Computed values

Calculations on CrIrSi$_{2}$ (P2$_{1}$/c, No. 14) (spin polarisation off) with DFT-r2SCAN yield a crystal density of 9.45 g cm⁻³, a cohesive energy E$_{c}$ of 5.35 eV atom⁻¹ and a DOS at the Fermi level of 0.621 per eV per atom.
With DFT-r2SCAN, we obtain for NaFeO3 (C2/m) a crystal density of 3.81 g cm⁻³, a decomposition energy (negative if stable) of 44 meV per atom and a cohesive energy E$_{c}$ of 4.31 eV atom⁻¹.
With DFT-r2SCAN, we obtain for osbornite (TiN) a crystal density of 5.42 g cm⁻³, a decomposition energy (negative if stable) of -67 meV per atom, a cohesive energy E$_{c}$ of 6.68 eV atom⁻¹ and a DOS at the Fermi level of 0.41 per eV per atom. As measured, TiN (Fm-3m) has a density of 5.43 g/cm³ (theoretical (fully dense) value) and a cohesive energy of 6.62 eV per atom (NaCl type).
Calculations on K$_{5}$Ti$_{6}$Te$_{12}$ (P1, No. 1) with r2SCAN+rVV10 yield a crystal density of 3.97 g cm⁻³, a decomposition energy (negative if stable) of 94 meV per atom and a cohesive energy E$_{c}$ of 3.72 eV atom⁻¹.
With DFT-r2SCAN, we obtain for Hf$_{5}$Nb$_{3}$ (R$\bar{3}$m, No. 166) a crystal density of 11.77 g cm⁻³, a decomposition energy (negative if stable) of 58 meV per atom, a cohesive energy E$_{c}$ of 6.33 eV atom⁻¹ and a DOS at the Fermi level of 0.99 per eV per atom.
Calculations on CuZn$_{9}$O$_{10}$ (P1, No. 1) with r2SCAN+U+rVV10 yield a crystal density of 5.78 g cm⁻³.
Calculations on Zn2MoSiN4 (Pc) with DFT-r2SCAN yield a crystal density of 6.23 g cm⁻³, a decomposition energy (negative if stable) of 54 meV per atom and a cohesive energy E$_{c}$ of 4.70 eV atom⁻¹.
With r2SCAN+rVV10, we obtain for Mg$_{2}$Si$_{3}$Te$_{6}$S$_{2}$ (C2, No. 5) a crystal density of 3.65 g cm⁻³, a decomposition energy (negative if stable) of 111 meV per atom and a cohesive energy E$_{c}$ of 3.47 eV atom⁻¹.
Calculations on La2Co3Ni7 (Pmma) with DFT-r2SCAN yield a crystal density of 8.37 g cm⁻³, a decomposition energy (negative if stable) of 41 meV per atom, a cohesive energy E$_{c}$ of 4.70 eV atom⁻¹ and a DOS at the Fermi level of 0.66 per eV per atom.
Calculations on GeTaS4 (Imm2) with r2SCAN+rVV10 yield a crystal density of 4.96 g cm⁻³, a decomposition energy (negative if stable) of 44 meV per atom, a cohesive energy E$_{c}$ of 4.88 eV atom⁻¹ and a DOS at the Fermi level of 0.13 per eV per atom.
Calculations on LiInS2 (Pnnm) with r2SCAN+rVV10 yield a crystal density of 4.16 g cm⁻³, a decomposition energy (negative if stable) of 62 meV per atom and a cohesive energy E$_{c}$ of 3.66 eV atom⁻¹. Experimentally, LiInS2 (orthorhombic, Pna21) has a density of 3.54 g/cm³.
With DFT-r2SCAN, we obtain for Zr2NbMoN4 (Pmn21) a crystal density of 7.89 g cm⁻³, a cohesive energy E$_{c}$ of 6.79 eV atom⁻¹ and a DOS at the Fermi level of 0.224 per eV per atom.
Calculations on BiPtTiO6 (P312) with r2SCAN+rVV10 yield a crystal density of 8.25 g cm⁻³, a decomposition energy (negative if stable) of 97 meV per atom, a cohesive energy E$_{c}$ of 5.11 eV atom⁻¹ and a DOS at the Fermi level of 0.34 per eV per atom.
Calculations on ZnInTe (Pnma) with r2SCAN+rVV10 yield a crystal density of 6.38 g cm⁻³, a decomposition energy (negative if stable) of 238 meV per atom, a cohesive energy E$_{c}$ of 2.40 eV atom⁻¹ and a DOS at the Fermi level of 0.28 per eV per atom.
With DFT-r2SCAN, we obtain for Mg$_{3}$W$_{5}$Ag$_{2}$ (Pmma, No. 51) a crystal density of 11.87 g cm⁻³, a decomposition energy (negative if stable) of 50 meV per atom, a cohesive energy E$_{c}$ of 5.11 eV atom⁻¹ and a DOS at the Fermi level of 0.34 per eV per atom.
Calculations on Al$_{2}$Te$_{2}$S (Cc, No. 9) with r2SCAN+rVV10 yield a crystal density of 3.84 g cm⁻³, a decomposition energy (negative if stable) of 22 meV per atom and a cohesive energy E$_{c}$ of 3.87 eV atom⁻¹.